Calculated properties

With r²SCAN, we obtain for Sn5ZnNa2 [C2] a density of 5.15 g/cm³, a cohesive energy of 2.65 eV/atom and a states at Fermi level of 0.00 per eV per atom.

Calculations on KFe2SbO5 [C2/c] with r2SCAN+U yield a density of 4.27 g/cm³ and an energy above competing phases of 78 meV/atom.